Computed values

Sr3Ag3Ga8 (Immm, No. 71) | r2SCAN meta-GGA | ε2 at 3 eV excluding the intraband (Drude) term: 17 | ε2 at 5 eV excluding the intraband (Drude) term: 4.4
MgTaPd4 (C2/m, No. 12) | r2SCAN meta-GGA | mean atoms-in-molecules (AIM) charge on Mg: 1.59 e | mean atoms-in-molecules (AIM) charge on Ta: 1.36 e | mean atoms-in-molecules (AIM) charge on Pd: -0.74 e